Calculated properties

1. rutile HfO2 (space group P42/mnm): PBE energy relative to the Pca21 phase -4.39 meV atom⁻¹
2. ZrSe2 (space group P42/nmc): PBE+D3(BJ) energy relative to the Pca21 phase 144.3 meV atom⁻¹
3. tetragonal ZrO₂: PBE (remark: doubtful: it includes the strain energy of another functional's geometry) energy relative to the Pca21 phase 14.63 meV atom⁻¹